DFT results

AlFO2Sr (P2_1/m) by r2SCAN meta-GGA → net magnetization 0.0 Bohr magnetons per atom
wurtzite aluminum nitride (P6_3mc) by diffusion Monte Carlo on cohesion (with LDA's fixed nodes) → DMC atomization energy per atom 5.81 eV per atom [expt.: cohesive energy = 1113 kJ/mol, or 5.768 eV per atom (heats of formation)]
Sr3AuPO2 (P-3) by r2SCAN meta-GGA → ΔHf -2.0 eV per atom
Cr2S4V3 (Cm) by r2SCAN meta-GGA → bulk modulus B 59 GPa
AlNi2Si (Fm-3m) by DFT (PBEsol) → bulk modulus B 198 GPa
CoGa2Se3 (P-1) by r2SCAN+rVV10 → maximum local magnetic moment 1.54 μB, magnetization 0.00 T, abs(P(EF)) 0.00 %, energy of the lowest non-ferromagnetic order relative to the ferromagnetic state -38 meV per magnetic atom
Al3CdSb5 (P2_1) by r2SCAN+rVV10 → net magnetization 0.0 Bohr magnetons per atom
Al4B14Ni3Tc7V7 (Amm2), (113) surface, nonmagnetic calculation by r2SCAN meta-GGA → surface energy per unit area 2.5 J/m^2